First-principles data

Within DFT (PBEsol), PbHfO₃ (lead hafnium oxide) [Amm2] ((100) biaxial strain, ε = -1.2%) is found to have a direction-averaged hole mass mh (harmonic mean) of 0.571 m₀, an E_strained − E_unstrained of 4.363 meV atom⁻¹ and a half-trace of the in-plane stress tensor (compression negative) of -3.978 GPa.

Ti2Si3C5 [P3m1] (+1.6% uniaxial strain along [1-100]) was studied in DFT (PBE) (remark: doubtful), where its direction-averaged hole mass mh (harmonic mean) equals 0.693 m₀.